{"compound": "cubic ScPdPtCu", "space_group": "F-43m", "method": "r2SCAN", "shortest Pd–Cu distance [Å]": 2.71, "shortest Sc–Pd distance [Å]": 2.71, "shortest Sc–Pt distance [Å]": 2.71}